Simulation summary

InBiSe₂Te [R3m, #160] by PBE+D3(BJ) -> ΔHf -0.3 eV atom⁻¹
InGaPSb [Pmm2] by PET-OMat-S (machine-learned potential) -> ΔHf -0.2 eV atom⁻¹
Sn₅PbBa₄O₁₅ [P4/mmm, #123] by LDA -> ΔHf -2.4 eV atom⁻¹
Rh₄CdZnO₈ [F-43m, #216] by PBEsol (remark: doubtful: it includes the strain energy of another functional's geometry) -> ΔHf -0.9 eV atom⁻¹